[DFT (r2SCAN)] KGdO2 in R-3m: DOS effective mass md* of the conduction band = 1.5 m₀, effective density of states at the conduction band edge at 300 K = 4.6e+19 cm⁻³, CB1–CB2 separation within the CBM spin channel = 0.52 eV, effective mass of holes = 3.7 m₀, density of states effective mass of holes = 8.7 m₀, effective valence band density of states (300 K) = 6.5e+20 cm⁻³
[r²SCAN+rVV10] C10H12ClNO in P-1: DOS effective mass md* of the conduction band = 2.5 m₀, effective density of states at the conduction band edge at 300 K = 9.8e+19 cm⁻³, energy separation to the next conduction band = 0.16 eV, effective mass of holes = 3.5 m₀, density of states effective mass of holes = 5.1 m₀, effective valence band density of states (300 K) = 2.9e+20 cm⁻³
[r²SCAN+rVV10] rhombohedral F6 Hg3 O2 Ti1 in R-3m: DOS effective mass md* of the conduction band = 0.41 m₀, effective density of states at the conduction band edge at 300 K = 6.6e+18 cm⁻³, energy separation to the next conduction band = 1.44 eV, effective mass of holes = 2.0 m₀, density of states effective mass of holes = 2.8 m₀, effective valence band density of states (300 K) = 1.1e+20 cm⁻³
[r²SCAN+U] orthorhombic Pr2NiO4 in Cmce: DOS effective mass md* of the conduction band = 1.2 m₀, effective density of states at the conduction band edge at 300 K = 3.5e+19 cm⁻³, CB1–CB2 separation within the CBM spin channel = 0.35 eV, effective mass of holes = 1.1 m₀, density of states effective mass of holes = 2.5 m₀, effective valence band density of states (300 K) = 9.8e+19 cm⁻³
[r²SCAN+U] monoclinic Ba1 Cr1 F7 Zn1 in P2_1/c: DOS effective mass md* of the conduction band = 9.7 m₀, effective density of states at the conduction band edge at 300 K = 7.6e+20 cm⁻³, CB1–CB2 separation within the CBM spin channel = 0.00 eV, energy offset to the CBM of the other spin channel = 0.87 eV, density of states effective mass of holes = 16 m₀, effective valence band density of states (300 K) = 1.6e+21 cm⁻³
[r²SCAN+U] cubic F2 Mn1 in Pa-3: DOS effective mass md* of the conduction band = 0.51 m₀, effective density of states at the conduction band edge at 300 K = 9.1e+18 cm⁻³, CB1–CB2 separation within the CBM spin channel = 1.70 eV, effective mass of holes = 3.1 m₀, density of states effective mass of holes = 4.7 m₀, effective valence band density of states (300 K) = 2.5e+20 cm⁻³
[DFT (r2SCAN)] Tl2Pt2O7 in Fd-3m: DOS effective mass md* of the conduction band = 0.48 m₀, effective density of states at the conduction band edge at 300 K = 8.4e+18 cm⁻³, energy separation to the next conduction band = 1.26 eV, effective mass of holes = 1.8 m₀, density of states effective mass of holes = 3.6 m₀, effective valence band density of states (300 K) = 1.7e+20 cm⁻³
[DFT (r2SCAN)] cubic Hf3 N4 in Fd-3m: DOS effective mass md* of the conduction band = 0.58 m₀, effective density of states at the conduction band edge at 300 K = 1.1e+19 cm⁻³, energy separation to the next conduction band = 0.00 eV, effective mass of holes = 0.72 m₀, density of states effective mass of holes = 2.9 m₀, effective valence band density of states (300 K) = 1.3e+20 cm⁻³
[DFT (r2SCAN)] monoclinic Cu2 Mg11 O13 in C2/m: DOS effective mass md* of the conduction band = 12 m₀, effective density of states at the conduction band edge at 300 K = 1e+21 cm⁻³, CB1–CB2 separation within the CBM spin channel = 0.00 eV, effective mass of holes = 7.0 m₀, density of states effective mass of holes = 7.9 m₀, effective valence band density of states (300 K) = 5.5e+20 cm⁻³
[r²SCAN+rVV10] tetragonal Au4 Fr1 P2 Rb1 in I-4m2: DOS effective mass md* of the conduction band = 0.47 m₀, effective density of states at the conduction band edge at 300 K = 8e+18 cm⁻³, energy separation to the next conduction band = 0.14 eV, effective mass of holes = 0.81 m₀, density of states effective mass of holes = 3.4 m₀, effective valence band density of states (300 K) = 1.6e+20 cm⁻³
[DFT (r2SCAN)] rhombohedral F6 K4 Zn1 in R-3c: DOS effective mass md* of the conduction band = 0.55 m₀, effective density of states at the conduction band edge at 300 K = 1e+19 cm⁻³, energy separation to the next conduction band = 2.02 eV, effective mass of holes = 19 m₀, density of states effective mass of holes = 21 m₀, effective valence band density of states (300 K) = 2.3e+21 cm⁻³
[r²SCAN+rVV10] Fr5AgPoO2 in P4/mmm: DOS effective mass md* of the conduction band = 0.37 m₀, effective density of states at the conduction band edge at 300 K = 5.6e+18 cm⁻³, energy separation to the next conduction band = 1.33 eV, effective mass of holes = 1.8 m₀, density of states effective mass of holes = 7.3 m₀, effective valence band density of states (300 K) = 5e+20 cm⁻³